With DFT-r2SCAN, we obtain for the Sc-Hf-Ga compound ScHfGa₆ (No. 123) a shear elastic modulus of 34.9 GPa, a Young's modulus E of 93.3 GPa, a lateral contraction ratio ν of 0.34, a ρ of 7.92 g/cm³, a hydrostatic bulk modulus of 94.5 GPa and an A^U of 0.17.
Calculations on Sr2Pd4SnSb3 (P-4m2) with DFT-r2SCAN yield a shortest Pd–Sb bond length of 2.65 Å, a shortest Pd–Sn bond length of 2.71 Å and a shortest Sr–Sb bond length of 3.50 Å.
Calculations on the Au-Cu-Al compound Au₂CuAl (No. 123) with DFT-r2SCAN yield a bare Drude plasma energy of 8.26 eV, a minimum unscreened ħω_p over polarizations of 8.00 eV, a plasmonic FOM (−Re ε/Im ε) at 633 nm of 0.77, an absorptance averaged over the solar spectrum in the opaque limit of 25 %, a luminous transmittance T_lum for a 10 nm thin film of 33 % and a width of the energy range where the principal components of Re ε differ in sign of 0.00 eV.
With DFT-r2SCAN, we obtain for AgPdF6 (P-1) a stiffness coefficient c24 of -10.7 GPa, a stiffness coefficient c25 of -7.4 GPa, a stiffness coefficient c26 of -7.4 GPa, a stiffness coefficient c34 of 1.5 GPa, a stiffness coefficient c35 of -8.1 GPa and a stiffness coefficient c36 of -2.4 GPa.